DFT results

HSE06 on r²SCAN geometries run on Si-doped rutile GeO2 (P42/mnm) with 4.17% of the Ge sites substituted (1.5×10²¹ cm⁻³), periodic charge-neutral doping, pristine r2SCAN lattice constants, SOC not included (remark: not checked against measurements) finished: shift of the valence band edge on doping (aligned at the host's cores) = 0.032 eV, spectral weight kept by the valence band edge = 99 %, share of the valence band edge on Si = 0.0 %, shift of the conduction band edge on doping (aligned at the host's cores) = 0.029 eV, spectral weight kept by the conduction band edge = 100 %, share of the conduction band edge on Si = 1.1 %
r²SCAN run on tin-doped α-Ga2O3, R-3c, with Sn substituting for 1.56% of the Ga atoms (6.5×10²⁰ /cm³), periodic charge-neutral doping, pristine r2SCAN lattice constants, SOC not included (remark: not checked against measurements) finished: shift of the valence band edge on doping (aligned at the host's cores) = -0.026 eV, spectral weight kept by the valence band edge = 98 %, share of the valence band edge on Sn = 0.1 %, shift of the conduction band edge on doping (aligned at the host's cores) = -0.067 eV, spectral weight kept by the conduction band edge = 99 %, share of the conduction band edge on Sn = 2.1 %
TASK on r²SCAN geometries run on InAs (space group F-43m) doped with 5.6×10²⁰ cm⁻³ Zr occupying 3.12% of the In sublattice, periodic array of neutral dopants, at the undoped r2SCAN+rVV10 lattice, site symmetry 222, no spin-orbit coupling (remark: not checked against measurements; another form is close in energy, and other methods may prefer it; dopant states pin the Fermi level, so the carrier count is an estimate) finished: shift of the valence band edge on doping (aligned at the host's cores) = -0.098 eV, spectral weight kept by the valence band edge = 93 %, share of the valence band edge on Zr = 2.0 %, spin splitting of the valence band edge (minority minus majority) = 0.013 eV, shift of the conduction band edge on doping (aligned at the host's cores) = 0.091 eV, spectral weight kept by the conduction band edge = 94 %